Formula & System & Method & Remark & Result \\
\hline
dissociation of adsorbed CH$_3$CH into adsorbed CH$_2$CH and H on the Al/Rh-terminated RhAl(110) surface & - & optB88-vdW//rev-vdW-DF2 & not checked against measurements & reaction energy E$_{rxn}$, non-interacting separate adsorbates -0.25 eV \\
the gas-phase dissociation MgBr2⁻ → MgBr + Br⁻ & - & ωB97M-V//ωB97X-D3(BJ) & not checked against measurements & D(0 K) 1.93 eV \\
wurtzite GaN:O with 12.5% anion-site substitution and 4.17% of cation sites vacant for charge compensation & stress-free, Ga46N42O6 cell, single domain & HSE & not checked against measurements & piezoelectric modulus e$_{33}$ 0.78 C m⁻²; piezoelectric modulus e$_{31}$ -0.41 C m⁻²; piezoelectric modulus e$_{15}$ -0.30 C m⁻²; effective thin-film piezoelectric coefficient e$_{31}$,f -0.61 C m⁻² \\
bare Au(111) substrate & ordered monolayer of the phosphonic acid C12H27O3P (R-PO(OH)2 → RPO3H* + ½ H2, R = dodecyl) & optB88-vdW on rev-vdW-DF2 geometries & this kind of calculation missed its lab check; without the herringbone reconstruction & packing density with the lowest energy per molecule among 3.43, 3.92 and 4.58 4.58 molecules/nm² \\
beta-N$_4$Si$_3$ & (O$_{\mathrm{N}}$ + P$_{\mathrm{Si}}$) complex, charge +1, spin 1/2, on the N site with 3 Si at a mean 1.73 Å, about Cs symmetry, nucleus: Si with 4 N at 1.71 to 1.79 Å, 2.76 Å from the atom with the most spin, mean of 2 alike & PBEsol on HSE06 geometries & this charge is never the stable one; the isotropic part lacks core polarization & isotropic hyperfine interaction with the ²⁹Si nucleus -6.08 MHz; anisotropic part b of the silicon-29 hyperfine interaction (where A∥ = a + 2b) -1.35 MHz \\
inward diffusion of H at the Cu(111) surface & the most weakly bound atom of an adsorbed layer of 15.8 H atoms/nm² (8 per cell), with the others left on the surface, from its most stable site up to 2.15 Å deep to that 2.15 to 4.3 Å deep & BEEF-vdW on rescaled rev-vdW-DF2 geometries & not checked against measurements; metastable, as a structure with another adatom moved lies lower; the saddle leads to a state with another adatom moved & overall activation energy (no ZPE) 0.19 eV \\
the reactant complex of the gas-phase abstraction Ru(CH3)Cp(CO)2 + H → Ru(CH2)Cp(CO)2 + H2 & doublet & ωB97X-D3(BJ) & - & carbon–hydrogen distance for the bond that the reaction cleaves 1.10 Å; Mayer bond order for the carbon–hydrogen bond that undergoes cleavage in the reaction 0.97; H–H distance (bond formed in the reaction) 3.18 Å; bond order (Mayer) of the H-H bond created by the reaction 0.00 \\
bond-breaking step HCOOH* → COOH* + H* on fluorine-precovered molybdenum (110), 7.1 F nm⁻² & 1.12 nm² cell & r2SCAN+rVV10//rev-vdW-DF2 & the same calculation in rev-vdW-DF2 missed its lab check on clean surfaces' barriers; the barrier may be too high, as the path starts above the reactants' lowest state; the layer rearranges into a higher form than its reference, and a lower one may exist & reverse activation barrier from the separately adsorbed products 0.57 eV; TS energy shift, covered minus clean surface, gas-referenced 0.13 eV \\